ωB97X-D3(BJ) predicts that the protonolysis reaction Sn(CH3)4(g) + HI(g) → Sn(CH3)3I(g) + CH4(g) has a Sn-C distance (reacting bond in the first reactant) of 2.14 Å, a Sn-C Mayer bond order (reacting bond in the first reactant) of 1.02, a Hirshfeld charge on the Sn in the first reactant of 0.52 e, a H-I distance (reacting bond in the second reactant) of 1.61 Å and a H-I Mayer bond order (reacting bond in the second reactant) of 0.99.